| Crystal | Symmetry | Method | V/N [Å³ per atom] |
|---|---|---|---|
| AlZn₂Au₃ | Cmmm | hybrid DFT (HSE06) | 16 |